DFT results

When gaseous Te(OMe) (name: methoxotellurium) is calculated with ωB97M-V//ωB97X-D3(BJ), the E(cation, optimized) − E(cation, neutral geometry) is -0.12 eV and the ΔE for anion relaxation from the neutral equilibrium structure is -0.14 eV. We ran r2SCAN+rVV10 on AlMe2Cl adsorbed on dried amorphous SiO2, with strained, exposed Si and 1.4 free OH per nm² (molecularly adsorbed at 0.69 per nm²) (remark: this method missed its lab check; one small patch, and a learned potential made the glass; counts from the monomer, though the vapour can be largely dimers; the surface is metastable, as it has a lower form; at best metastable, as a reacted form is lower in r2SCAN+rVV10) and found that its binding energy to the surface (negative if bound) is -1.79 eV. When interstitial Cu (Cu_i) diffusion in β-Ga2O3 (path: the lowest for long-range travel along one line, charge +2) is calculated with HSE06 (remark: a rival form or path lies close; the supercell may bias an open shell's anisotropy; not checked against measurements), the rate of change of the diffusion barrier with equibiaxial tensile strain in the (001) plane is -99 meV/% and the strain coefficient of the migration energy under uniaxial tension along [100] is -29 meV/%. We ran ωB97M-V/SMD//B3LYP-D4 on the cleavage of the Ge–Si bond by aqueous F⁻ in the Ge(SiH3)F2-SiH3 cluster model of SiGe (explicit solvation by 3 further H2O, 1 mol dm⁻³ etchant, by an associative mechanism) (remark: this method missed its lab check; B3LYP-D4 and ωB97M-V disagree, so the saddle may be misplaced; ωB97M-V's barriers for Ge and SiGe are far above those from measured etch rates) and found that its Gibbs free energy barrier at 25 °C (largest rise from the reactants or any preceding minimum) is 131.4 kJ mol⁻¹, its log10 k (Eyring, per bond, k in s⁻¹, 25 °C, 1 M etchant) is -10.2 and its decimal logarithm of the second-order Eyring rate coefficient per bond in dm³ mol⁻¹ s⁻¹ at 25 °C and infinite dilution is -10.2. When F-covered Cu(111) at a coverage of 4.6 F atoms/nm², starting from the clean surface (periodic surface cell, 0.66 nm² in area) is calculated with r2SCAN+rVV10 (remark: from a provisional projection), the mean F–Cu pair ICOHP at the fcc adsorption site (added F coordinated by 3 Cu) is -1.07 eV and the mean ICOBI bond order of the F–Cu bonds of an fcc-site F adatom bonded to 3 Cu is 0.11. We ran r²SCAN on LuOs3B2 (space group P6/mmm) (at the r2SCAN equilibrium geometry) and found that its ⟨vF⟩ is 5.15 ×10⁵ m/s. When F-43m SiGe containing 2.2×10²⁰ cm⁻³ of Al_Si defects (0.926% of Si sites) (ordered alloy, periodically repeated neutral dopants, lattice constants fixed at the undoped r2SCAN values, no SOC) is calculated with r²SCAN (remark: the same calculation in HSE06 missed its lab check), the theoretical Eg(doped) − Eg(undoped), taken between host-like band edges is -0.021 eV. When the gas-phase DEA channel ZrF4(py) + e⁻ → ZrF4⁻ + py (py: pyridine) is calculated with ωB97M-V//ωB97X-D3(BJ) (remark: not checked against measurements), the thermochemical onset at 0 K is 0.51 eV. When a free-standing 0.81 nm diameter [2-1-10] nanowire of Os (space group P63/mmc) (10 atoms per repeat, 300 K, current along the wire) is calculated with r²SCAN (remark: not checked against measurements; magnetic here, unlike the bulk, perhaps spuriously; functionals differ widely on its moments; its moments gain little, and may vanish with more k-points), the G_ball (ΔEF = -0.2 eV) is 8.82 G₀, the G_ball (ΔEF = -0.1 eV) is 9.17 G₀, the G_ball (ΔEF = +0.1 eV) is 11.0 G₀ and the G_ball (ΔEF = +0.2 eV) is 10.1 G₀. When the aqueous oxidation of the Ge-H bond of GeH(GeH3)2-H (a cluster model of germanium) by HO2⁻ (6 further explicit waters, etchant at 1 mol/L, one-step oxidation) is calculated with r2SCAN-D4/SMD//B3LYP-D4 (remark: this method missed its lab check), the complexation free energy at 25 °C (reactant complex minus separated reactants) is 22.5 kJ mol⁻¹, the free-energy barrier from the separated reactants for formation of the Ge–O and H–O bonds with cleavage of the Ge–H and O–O bonds at 25 °C is 75.5 kJ mol⁻¹ and the Gibbs free energy of the product complex relative to the separated reactants at 25 °C is -335.5 kJ mol⁻¹. We ran HSE06 on r2SCAN+rVV10 geometries on a CaTiO3-based perovskite alloy with 1 Al on the Ti sublattice and 1 F on the O sublattice per 8 formula units (lowest-energy config. found, stress σ = 0, s.g. P1) (remark: not checked against measurements) and found that its theoretical energy band gap is 3.9 eV. When Mg on the Li site in LiNbO3-type LiTaO3 is calculated with DD-RSH-CAM (remark: a further charge may be stable; this method missed its lab check), the highest stable charge state is 1 e and the lowest stable charge state is 0.00 e.